First-principles data

[MACE-MPA-0 (machine-learned potential)] rhombohedral Hf₄NbCN₄ (R3m), neutral V_Hf defect (site 4 of 4), 30-atom cell, chemical potentials of the pure elements: formation energy = 1.79 eV
[SevenNet-l3i5 (machine-learned potential)] tetragonal TiCo₂Al₃ intermetallic (P4/mmm), neutral V_Co defect, 24-atom cell, chemical potentials of the pure elements: formation energy = 1.20 eV
[OFR2] orthorhombic Ga₆P₄SbAs (C222), neutral As_P defect (site 2 of 2), 48-atom cell, chemical potentials of the pure elements (remark: doubtful: it includes the strain energy of another functional's geometry): formation energy = 0.05 eV
[DFT-PBEsol] ZrCu2Sn (P63/mmc), neutral Sn vacancy, 32-atom cell, from the pure elements: formation energy = 2.31 eV
[r2SCAN+SOC] Si2GeSn (Ama2), neutral Si vacancy (next to 1 Ge and 3 Si), 32-atom cell, from the pure elements (remark: doubtful: it includes the strain energy of another functional's geometry): formation energy = -0.20 eV
[DFT-HSE06] monoclinic MnFe₈Pt₂Pd intermetallic (Pm), neutral Nᵢ defect, 24-atom cell, chemical potentials of the pure elements (remark: not the ground state; doubtful: it includes the strain energy of another functional's geometry): formation energy = 0.98 eV
[OFR2] K2HfTaO6 (Fm-3m), neutral Hf vacancy, 40-atom cell, from the pure elements (remark: doubtful: it includes the strain energy of another functional's geometry): formation energy = 18.23 eV
[DFT-PBEsol] tetragonal Ba₂InGa₃Ge₄ (barium indium gallium germanide) (P-4m2), neutral In_Ge defect (site 3 of 3), 30-atom cell, chemical potentials of the pure elements: formation energy = -0.04 eV
[PET-OMAD-S (machine-learned potential)] SrY3Zn4 (P4/mmm), neutral Y vacancy (site 3 of 3), 32-atom cell, from the pure elements: formation energy = 2.32 eV
[DFT-PBEsol] triclinic Au₇Ag₃ intermetallic (P-1), neutral Ag_Au defect (site 1 of 4), 30-atom supercell, Ag-rich conditions: formation energy = -0.12 eV
[DFT-r2SCAN] orthorhombic CaPtP (calcium platinum phosphide) (Pmc2₁), neutral Bᵢ defect, 24-atom cell, chemical potentials of the pure elements: formation energy = 2.46 eV
[DFT-HSE06] monoclinic Y₄CNSe₂ (P2/m), neutral V_N defect, 32-atom cell, chemical potentials of the pure elements (remark: doubtful: it includes the strain energy of another functional's geometry): formation energy = 3.74 eV
[SevenNet-0+D3(BJ) (machine-learned potential)] monoclinic MgCd₃Zn₂O₆ (magnesium cadmium zinc oxide) (Cm), neutral Hᵢ defect, 24-atom cell, chemical potentials of the pure elements: formation energy = 0.04 eV
[DFT (LDA)] tetragonal Ca₂LaAlN (calcium lanthanum aluminum nitride) (P4/mmm), neutral La_Al defect, 30-atom cell, chemical potentials of the pure elements (remark: doubtful: it includes the strain energy of another functional's geometry): formation energy = 1.77 eV
[MACE-MPA-0 (machine-learned potential)] orthorhombic BaCaSn₂O₆ (barium calcium tin oxide) (Pmn2₁), neutral Ca_Ba defect, 40-atom cell, chemical potentials of the pure elements: formation energy = -0.26 eV
[DFT-HSE06] tetragonal MgTl₂SnS₄ (magnesium thallium tin sulfide) (I-42m), neutral V_Sn defect, 32-atom cell, chemical potentials of the pure elements (remark: doubtful: it includes the strain energy of another functional's geometry): formation energy = 6.65 eV